Computed values

Crystal, Symmetry, Case, Theory, "Interatomic distance d_P–W from the defect P, averaged over 2 adjacent W atoms [angstrom]", net integrated spin magnetization [Bohr magnetons]
2H-WSe₂, #194, "phosphorus–molybdenum complex (PSe–MoW), 2H structure with measured lattice constants, Cs-symmetric defect in charge state -1", r2SCAN, 2.430, 0